Simulation summary

## CuLiBr2 [P-4m2]
r2SCAN+D3(BJ) results
theoretical E_gap: 2.2 eV

## PdPtTi2Si4 [Pm], uniaxial strain ∥ [010]: +2%, transverse dimensions constant
DFT (r2SCAN) results
theoretical E_gap: 0.0 eV

## Mg3H4O5 [P-3m1], uniaxial strain ε = +2.4% along [1-100]
PBEsol+D3 results
theoretical E_gap: 3.9 eV

## In2AlScO6 [R3], (10-10)-plane biaxial strain: +1.2%
DFT (r2SCAN) results
theoretical E_gap: 3.1 eV